## Sn3Ge2 (space group Cm)
PBEsol results
cell parameter a: 7.622 Å
b-axis lattice constant: 4.401 Å
unit-cell edge length c: 18.03 Å

## SrHfSb2Te2 (space group Pmm2, No. 25), S-for-Te substitution (13-fold site), biaxially strained by -0.75% in the ordered crystal's own (100) plane, 1 out of 8
PBEsol results
cell parameter a: 4.193 Å
b-axis lattice constant: 4.204 Å
unit-cell edge length c: 9.208 Å
average distance from the impurity site to the 13 nearest atoms: 3.403 Å
relative change in volume per atom: -0.891 %

## W2S3Se (space group P3m1, No. 156), In-for-W substitution (next to 6 S), substituted fraction x = 1/8
PBE+D3(BJ) results
cell parameter a: 3.260 Å
unit-cell edge length c: 12.14 Å
average distance from the impurity site to the 6 nearest atoms: 2.552 Å
relative change in volume per atom: 3.514 %

## IrCo2Ni2Al5 (space group R3m), Sn substituting for Al (next to 4 Co and 4 Ni), 5% Sn
PBEsol results
cell parameter a: 4.096 Å
unit-cell edge length c: 25.09 Å
average distance from the impurity site to the 8 nearest atoms: 2.562 Å
relative change in volume per atom: 1.353 %